crystal, system, functional, remark, Arrhenius Ea for molecular desorption at 250 °C [eV], base-10 logarithm of the rate constant for desorption of the intact molecule in s⁻¹ at 150 °C, base-10 logarithm of the rate constant for desorption of the intact molecule in s⁻¹ at 250 °C, base-10 logarithm of the rate constant for desorption of the intact molecule in s⁻¹ at 350 °C, base-10 logarithm of the rate constant for desorption of the intact molecule in s⁻¹ at 450 °C
amorphous HfO2 with 6.7 OH per nm², "H2O adsorbed on a full inhibitor layer of 1-hexyne (bound by BuCCH + OH* → C6H9* + H2O; 5.0 per nm²), 1.19 nm² cell", transition-state theory on optB88-vdW//r²SCAN+rVV10, r2SCAN+rVV10 missed its lab check on layers' densities and losses; one patch of a glass that a learned potential made; the reference surface relaxed to a lower form, 0.79, 7.3, 9.1, 10.3, 11.1